Calculations on CoSn2 (C2/m) with r2SCAN yield a principal component of the electric field gradient at the cobalt site of -1.41 ×10²¹ V/m², a Co quadrupolar asymmetry parameter η_Q of 0.05, a magnitude of e²qQ/h at the Co site of 14.4 MHz and a highest-frequency Co NQR line of 3.08 MHz. With r2SCAN, we obtain for Ag3AlSn (P21/m) a principal component of the electric field gradient at the aluminum site of 1.97 ×10²¹ V/m², an Al quadrupolar asymmetry parameter η_Q of 0.98, a magnitude of e²qQ/h at the Al site of 6.99 MHz, a highest-frequency Al NQR line of 1.86 MHz, a principal component of the electric field gradient at the tin site of -8.04 ×10²¹ V/m² and a Sn quadrupolar asymmetry parameter η_Q of 0.73. With r2SCAN, we obtain for CaLaIn2 (#123) a principal component of the electric field gradient at the calcium site of -0.08 ×10²¹ V/m², a Ca quadrupolar asymmetry parameter η_Q of 0.00, a magnitude of e²qQ/h at the Ca site of 0.079 MHz, a highest-frequency Ca NQR line of 0.017 MHz, a principal component of the electric field gradient at the lanthanum site of -0.73 ×10²¹ V/m² and a La quadrupolar asymmetry parameter η_Q of 0.00. With r2SCAN+rVV10, we obtain for Ni5Ga2Te4 (P-3m1) a principal component of the electric field gradient at the gallium site of 7.20 ×10²¹ V/m², a Ga quadrupolar asymmetry parameter η_Q of 0.00, a magnitude of e²qQ/h at the Ga site of 29.8 MHz and a highest-frequency Ga NQR line of 14.9 MHz. Calculations on Sr2MgAg2 (#15) with r2SCAN yield a principal component of the electric field gradient at the strontium site of -2.34 ×10²¹ V/m², a Sr quadrupolar asymmetry parameter η_Q of 0.94, a magnitude of e²qQ/h at the Sr site of 17.3 MHz, a highest-frequency Sr NQR line of 2.66 MHz, a principal component of the electric field gradient at the magnesium site of -0.63 ×10²¹ V/m² and a Mg quadrupolar asymmetry parameter η_Q of 0.54. With r2SCAN, we obtain for Li5YS4 (#71) a principal component of the electric field gradient at the yttrium site of -2.90 ×10²¹ V/m² and an Y quadrupolar asymmetry parameter η_Q of 0.98. With r2SCAN+rVV10, we obtain for RbKAuAs (#40) a principal component of the electric field gradient at the rubidium site of -2.66 ×10²¹ V/m², a Rb quadrupolar asymmetry parameter η_Q of 0.66, a magnitude of e²qQ/h at the Rb site of 8.59 MHz, a highest-frequency Rb NQR line of 4.60 MHz, a principal component of the electric field gradient at the potassium site of -1.01 ×10²¹ V/m² and a K quadrupolar asymmetry parameter η_Q of 0.73. Calculations on Sr2Pd (#12) with r2SCAN+rVV10 yield a principal component of the electric field gradient at the palladium site of -5.49 ×10²¹ V/m², a Pd quadrupolar asymmetry parameter η_Q of 0.69, a magnitude of e²qQ/h at the Pd site of 87.6 MHz and a highest-frequency Pd NQR line of 24.4 MHz. With r2SCAN+rVV10, we obtain for AcAgTeSe (#166) a principal component of the electric field gradient at the silver site of -0.38 ×10²¹ V/m², an Ag quadrupolar asymmetry parameter η_Q of 0.00, a principal component of the electric field gradient at the actinium site of 11.9 ×10²¹ V/m², an Ac quadrupolar asymmetry parameter η_Q of 0.00, a principal component of the electric field gradient at the tellurium site of -9.88 ×10²¹ V/m² and a Te quadrupolar asymmetry parameter η_Q of 0.00. With r2SCAN, we obtain for La2SiN3 (#64) a principal component of the electric field gradient at the silicon site of -1.41 ×10²¹ V/m² and a Si quadrupolar asymmetry parameter η_Q of 0.21. Calculations on Gd2O2(SeO4) (#121) with r2SCAN yield a principal component of the electric field gradient at the gadolinium site of -20.7 ×10²¹ V/m², a Gd quadrupolar asymmetry parameter η_Q of 0.15, a magnitude of e²qQ/h at the Gd site of 636 MHz, a highest-frequency Gd NQR line of 319 MHz, a principal component of the electric field gradient at the selenium site of -1.38 ×10²¹ V/m² and a Se quadrupolar asymmetry parameter η_Q of 0.00. With r2SCAN+rVV10, we obtain for Rb5AuOBr2 (Cmcm) a principal component of the electric field gradient at the oxygen site of -0.75 ×10²¹ V/m², an O quadrupolar asymmetry parameter η_Q of 0.69, a magnitude of e²qQ/h at the O site of 0.466 MHz, a highest-frequency O NQR line of 0.130 MHz, a principal component of the electric field gradient at the bromine site of -2.77 ×10²¹ V/m² and a Br quadrupolar asymmetry parameter η_Q of 0.89. With r2SCAN+rVV10, we obtain for C12H9Br3N2Zn (#2) a principal component of the electric field gradient at the zinc site of 3.99 ×10²¹ V/m², a Zn quadrupolar asymmetry parameter η_Q of 0.96, a magnitude of e²qQ/h at the Zn site of 11.8 MHz and a highest-frequency Zn NQR line of 3.14 MHz. With r2SCAN, we obtain for MgCoGa (#47) a principal component of the electric field gradient at the magnesium site of 3.12 ×10²¹ V/m², a Mg quadrupolar asymmetry parameter η_Q of 0.75, a magnitude of e²qQ/h at the Mg site of 15.0 MHz, a highest-frequency Mg NQR line of 4.14 MHz, a principal component of the electric field gradient at the cobalt site of 2.17 ×10²¹ V/m² and a Co quadrupolar asymmetry parameter η_Q of 0.09. Calculations on HfTi2PtN (#123) with r2SCAN yield a principal component of the electric field gradient at the hafnium site of -22.1 ×10²¹ V/m², a Hf quadrupolar asymmetry parameter η_Q of 0.00, a magnitude of e²qQ/h at the Hf site of 1804 MHz, a highest-frequency Hf NQR line of 387 MHz, a principal component of the electric field gradient at the titanium site of -8.55 ×10²¹ V/m² and a Ti quadrupolar asymmetry parameter η_Q of 0.02. With r2SCAN+U, we obtain for NaGdCoWO6 (#4) a principal component of the electric field gradient at the tungsten site of 8.00 ×10²¹ V/m² and a W quadrupolar asymmetry parameter η_Q of 0.54.